DFT results

Within r2SCAN+rVV10, antipolar orthorhombic Pbca Hf$_{0.5}$Zr$_{0.5}$O$_2$ (lattice-matched to the polar phase's (001) plane under -3% biaxial strain, own minimum-energy orientation, cation disorder from a single Hf$_{16}$Zr$_{16}$O$_{64}$ SQS) is found to have an average QTAIM atomic charge of Hf of 2.73 e, an average QTAIM atomic charge of Zr of 2.69 e and an average QTAIM atomic charge of O of -1.35 e.
P on a Ni site at the Σ9 (221)[1$\bar{1}$0] symmetric tilt grain boundary of CsCl-structured NiAl (0.74 nm² per solute atom) was studied in PBEsol (remark: not checked against measurements), where its E$_{seg}$ at the most stable segregation site, relative to a substitutional site in bulk NiAl (negative if bound) equals -1.58 eV.